| Formula | Space group | Theory | Result |
|---|---|---|---|
| Mg₄In₂Bi | No. 122 | r2SCAN | interband ε_2 at 3 eV 9.2; interband ε_2 at 5 eV 2.5 |
| Y₂AgAu | No. 123 | r2SCAN | interband ε_2 at 0.5 eV 64; interband ε_2 at 0.75 eV 50; interband ε_2 at 1 eV 24; interband ε_2 at 1.25 eV 10; interband ε_2 at 1.5 eV 6.2; interband ε_2 at 2 eV 5.5 |